Computed values

At the r2SCAN level, the (100) surface of InCrO3 (Pnma) (8.0 Å film) (remark: not the ground state) shows a surface energy per unit area of 1.72 J/m2.
At the rVV10 level, a sheet of In3Se4 (R-3m) (2 layers) (remark: doubtful) shows a work function Φ of 5.29 eV.
At the r2SCAN+D4 level, ordered Ga$_{0.5}$Al$_{0.5}$P (P2$_{1}$/m) shows a volume of 20.5 A^3/atom.
According to r2SCAN, the (001) face of Ir$_{2}$NiO$_{6}$ (P4$_{2}$/mnm) (9.2 Å film) has a DOS within ~0.2 eV of E$_{F}$ of 0.434 states/eV per atom, a degree of spin polarisation around E$_{F}$ of 55.39 % and a maximum local spin moment of 1.411 μ_B.
At the r2SCAN level, B at the N position in Zr$_{6}$CN (P$\bar{3}$1c) (1 in 4) shows a DOS within ~0.4 eV of E$_{F}$ of 0.872 states/eV per atom.
At the LDA level, CaAs (P$\bar{6}$2m) shows a calculated bandgap of 0.00 eV.
At the r2SCAN level, the (11$\bar{2}$0) face of InAsF$_{6}$ (R$\bar{3}$) (15.2 Å film) shows an electron affinity (EA) of 3.77 eV.
At the SevenNet-0 (machine-learned potential) level, ThNiSi (I4$_{1}$md) shows a volume of 19.5 A^3/atom.
At the PBEsol+DMFT level, a neutral Pt vacancy (site 3 of 4) in Nb2CrPt9 (P4/mmm) (24-atom cell) shows a largest screened d-shell local moment in the paramagnetic phase of 4.267 μ_B and a largest equal-time local magnetic moment of any d shell of 4.361 μ_B.
According to DSH, Ni at the Al position in zinc-blende AlSb (1 in 27) (remark: doubtful: the k-mesh, or the interpolation on it, may be too coarse) has a net spin magnetisation per cell of 3 μ_B and a maximum local spin moment of 1.705 μ_B.
At the MS-B86bl level, the (100) face of YB$_{2}$C (Pbam) (6.7 Å film) shows a DOS within ~0.2 eV of E$_{F}$ of 0.152 states/eV per atom.
According to HSE06, the (001) face of Pb$_{2}$CdS$_{3}$ (Immm) (18.2 Å film) has an electron affinity (EA) of 3.46 eV.